When MgBe2V2O8 (#147) is calculated with r2SCAN meta-GGA, the net moment is 0.00 μB per atom.

We ran r2SCAN meta-GGA on CaMg2 (I4/mmm) and found that its net moment is 0.00 μB per atom.

When TlCuHfS3 (#11) is calculated with r2SCAN meta-GGA, the net moment is 0.00 μB per atom.

We ran r2SCAN meta-GGA on Ru4TlSb9Te3 (#146) and found that its net moment is 0.00 μB per atom.

When Ag2CdSiO4 (#82) is calculated with r2SCAN meta-GGA, the net moment is 0.00 μB per atom.

When Ta4Os2C (#227) is calculated with r2SCAN meta-GGA, the net moment is 0.00 μB per atom.

When AuGaI4 (#82) is calculated with r2SCAN meta-GGA, the net moment is 0.00 μB per atom.

When Sc(C2H3O3N2)(OH)F (#9) is calculated with HSE06 hybrid DFT, the net moment is 0.00 μB per atom.

When Mg4BeSi10O25 (#67) is calculated with r2SCAN meta-GGA, the net moment is 0.00 μB per atom.

We ran r2SCAN meta-GGA on AgAl3 (Pm-3m) and found that its net moment is 0.00 μB per atom.

We ran r²SCAN+rVV10 on Ir3Ge2Te (#11) and found that its net moment is 0.00 μB per atom.

When Ta5Sn2Ge (#63) is calculated with r²SCAN+rVV10, the net moment is 0.00 μB per atom.

When ZnSnTeO6 (#102) is calculated with r2SCAN meta-GGA, the net moment is 0.00 μB per atom.

We ran r²SCAN+U on Sr3LaCuMn2O9 (#8) (remark: the magnetic order is undecided) and found that its net moment is 0.47 μB per atom.

When Zr2TiGeO8 (#82) is calculated with r²SCAN+rVV10, the net moment is 0.00 μB per atom.

When BSe (P63/mmc) is calculated with HSE06+D3, the net moment is 0.00 μB per atom.

We ran r2SCAN meta-GGA on Mg2Ti9Co2I5 (#115) (remark: the magnetic order is undecided) and found that its net moment is 0.08 μB per atom.

We ran r2SCAN meta-GGA on LaPt (Cmcm) and found that its net moment is 0.00 μB per atom.

When RbK2Au3P2 (#166) is calculated with r²SCAN+rVV10, the net moment is 0.00 μB per atom.

We ran r2SCAN meta-GGA on YbCo2Al9 (#191) and found that its net moment is 0.00 μB per atom.

We ran r²SCAN+rVV10 on Tb5BS4 (#87) (remark: 4f moments left out) and found that its net moment is 0.00 μB per atom.

When TaMn (#221) is calculated with r2SCAN meta-GGA, the net moment is 0.00 μB per atom.

When TiTaRe2 (#225) is calculated with r2SCAN meta-GGA, the net moment is 0.00 μB per atom.

When Ag2PbTe2 (#164) is calculated with r2SCAN meta-GGA, the net moment is 0.00 μB per atom.

When Na7BiMg2HgTeO12 (#5) is calculated with r2SCAN meta-GGA, the net moment is 0.00 μB per atom.

We ran r2SCAN meta-GGA on Lu2ScGa3O9 (#185) and found that its net moment is 0.00 μB per atom.

We ran r2SCAN meta-GGA on NaInSn2P4 (I-4) and found that its net moment is 0.00 μB per atom.

When NaBaBr3 (#62) is calculated with r2SCAN meta-GGA, the net moment is 0.00 μB per atom.

When Ti6MnFe14Si7 (#148) is calculated with r2SCAN meta-GGA, the net moment is 0.11 μB per atom.

We ran HSE06 hybrid DFT on tristrontium aluminate (Sr3Al2O6) (#14) and found that its net moment is 0.00 μB per atom.

When Hf2Os4SnGe (R-3m) is calculated with r2SCAN meta-GGA, the net moment is 0.00 μB per atom.

We ran r2SCAN meta-GGA on Co2BeB2 (#127) (remark: the magnetic order is undecided) and found that its net moment is 0.36 μB per atom.